Simulation summary

Crystal & Space group & Method & Result \\
\hline
Ti$_{2}$AsPSe$_{8}$ & #12 & r²SCAN+D3(BJ) & average distance d$_{avg}$ from As to the 6 nearest atoms 2.593 Å; average distance d$_{avg}$ from P to the 6 nearest atoms 2.495 Å \\
Mn$_{4}$PSbAs$_{2}$ & #8 & PBEsol & average distance d$_{avg}$ from As to the 6 nearest atoms 2.441 Å; average distance d$_{avg}$ from Sb to the 6 nearest atoms 2.538 Å \\
MoCrAs$_{3}$P & #8 & r2SCAN & average distance d$_{avg}$ from As to the 6 nearest atoms 2.612 Å; average distance d$_{avg}$ from P to the 6 nearest atoms 2.502 Å \\
SnAs$_{4}$S$_{7}$ & #8 & PBEsol & average distance d$_{avg}$ from As to the 6 nearest atoms 2.650 Å \\
AsP$_{3}$Te$_{6}$ & #8 & rVV10 & average distance d$_{avg}$ from As to the 6 nearest atoms 2.959 Å; average distance d$_{avg}$ from P to the 6 nearest atoms 2.942 Å \\
AsPTe$_{3}$ & #12 & rVV10 & average distance d$_{avg}$ from As to the 6 nearest atoms 2.948 Å; average distance d$_{avg}$ from P to the 6 nearest atoms 2.900 Å \\
Ga2AlAsP2 & C2 & PBEsol & average distance d$_{avg}$ from As to the 6 nearest atoms 2.673 Å; average distance d$_{avg}$ from P to the 6 nearest atoms 2.606 Å \\
Te$_{4}$As$_{3}$PS$_{2}$ & #8 & rVV10 & average distance d$_{avg}$ from As to the 6 nearest atoms 2.824 Å; average distance d$_{avg}$ from P to the 6 nearest atoms 2.852 Å \\